Simulation summary

According to PBEsol (partly with r2SCAN force constants) + T-matrix and Boltzmann transport, lanthanum incorporated on the magnesium sublattice in MgO in No. 225 (charge state +1, free-carrier scattering neglected, defect concentration 1 × 10²⁰ cm⁻³) (remark: the same calculation in r2SCAN missed its lab check on dopants that give free carriers; the defect's scattering is probably a little low) has a ⟨τ_ph-def⁻¹⟩ at 2 THz of 3.7 ns⁻¹, a ⟨τ_ph-def⁻¹⟩ at 3 THz of 71 ns⁻¹, a ⟨τ_ph-def⁻¹⟩ at 4 THz of 370 ns⁻¹, a ⟨τ_ph-def⁻¹⟩ at 6 THz of 91 ns⁻¹, a ⟨τ_ph-def⁻¹⟩ at 8 THz of 150 ns⁻¹ and a ⟨τ_ph-def⁻¹⟩ at 12 THz of 250 ns⁻¹. At the PBEsol (partly with r2SCAN force constants) + T-matrix and Boltzmann transport level, substitutional zinc in C in No. 227 (defect charge +1, spin moment 3 μ_B, concentration 1·10²⁰ cm⁻³, neglecting scattering by free electrons and holes) (remark: the same calculation in r2SCAN missed its lab check on dopants that give free carriers; leaves out scattering by the defect's spin or reorientation; from a small supercell, whose images affect the defect strongly) shows a ⟨τ_ph-def⁻¹⟩ at 4 THz of 2.4 ns⁻¹, a ⟨τ_ph-def⁻¹⟩ at 6 THz of 100 ns⁻¹, a ⟨τ_ph-def⁻¹⟩ at 8 THz of 240 ns⁻¹, a ⟨τ_ph-def⁻¹⟩ at 12 THz of 53 ns⁻¹, a ⟨τ_ph-def⁻¹⟩ at 16 THz of 96 ns⁻¹ and a ⟨τ_ph-def⁻¹⟩ at 24 THz of 100 ns⁻¹.